According to r2SCAN, NpNa2GeO6 (P42/m, no. 84) has a stiffness matrix element C11 of 131 GPa, a stiffness matrix element C12 of 49.2 GPa, a stiffness matrix element C13 of 41.4 GPa, a stiffness matrix element C33 of 90.3 GPa, a stiffness matrix element C44 of 1.1 GPa and a stiffness matrix element C66 of 53.4 GPa. According to r2SCAN, Sn3GaIr2Ca2 (Cm, no. 8) has a stiffness matrix element C44 of 75.2 GPa, a stiffness matrix element C55 of 44.2 GPa, a stiffness matrix element C66 of 35.8 GPa, a stiffness matrix element C15 of -2.7 GPa, a stiffness matrix element C25 of 0.4 GPa and a stiffness matrix element C35 of -1.7 GPa. According to r2SCAN+rVV10, IrLa3Br3 (I4132, no. 214) has a stiffness matrix element C11 of 38.5 GPa, a stiffness matrix element C12 of 29.7 GPa and a stiffness matrix element C44 of 12.3 GPa. At the r2SCAN level, W5Ta6Ti (Immm, no. 71) shows a stiffness matrix element C44 of 82.3 GPa, a stiffness matrix element C55 of 91.8 GPa and a stiffness matrix element C66 of 81.4 GPa.